- HfO2(-111) (monoclinic, clean surface), one impact of a neutral 25 eV Cl atom, normally incident, aim offset 0.1 Å from the highest Hf atom, line passing O (at the top) at 1.69 Å and Hf (0.9 Å below the top) at 0.10 Å, slab 0 K, depth origin at the host's highest atom, increasing downward, negative above: r²SCAN molecular dynamics (remark: the total energy wasn't well conserved; one trajectory, not a mean) lattice kinetic energy of the slab at time 515.3 fs 4.80 eV
- Si(100)-(2×1):F with one F per dimer Si atom, one impact of a neutral 25 eV F atom, normal incidence, aimed 0.1 Å from the highest Si atom, on a line passing 0.59 Å from an F 1.5 Å above the top and 0.10 Å from an Si at the top, slab at 0 K, depths below the host's highest atom, negative above it: r²SCAN molecular dynamics (remark: one trajectory, not a mean) lattice kinetic energy of the slab at time 24.9 fs 14.75 eV, lattice kinetic energy of the slab at time 30.9 fs 14.07 eV, lattice kinetic energy of the slab at time 85 fs 13.24 eV, lattice kinetic energy of the slab at time 160 fs 6.10 eV, lattice kinetic energy of the slab at time 329.3 fs 10.00 eV, lattice kinetic energy of the slab at time 445.1 fs 8.23 eV
- restructured form of amorphous SiO2 with F, one impact of a neutral 50 eV Ar atom, incident 30° off normal, on a line 1.24 Å from O 2.6 Å below the top and 1.90 Å from Si 4.0 Å below the top, slab at 0 K, depth measured down from the highest host atom, negative above it: r²SCAN molecular dynamics (remark: one trajectory, not a mean; a learned potential made the glass) lattice kinetic energy of the slab at time 0.8 fs 0.00 eV, lattice kinetic energy of the slab at time 5 fs 0.00 eV, lattice kinetic energy of the slab at time 9.2 fs 0.01 eV, lattice kinetic energy of the slab at time 13.4 fs 0.02 eV, lattice kinetic energy of the slab at time 17.6 fs 0.07 eV, lattice kinetic energy of the slab at time 21.9 fs 0.15 eV